With r²SCAN, we obtain for V6W3Mo (space group P21/m) a total spin mag. moment incl. SO coupling of 1.68 μB per formula unit. With r²SCAN+U, we obtain for Ni3Co3Te2O16 (space group Cm) a total spin mag. moment incl. SO coupling of 1.00 μB per formula unit.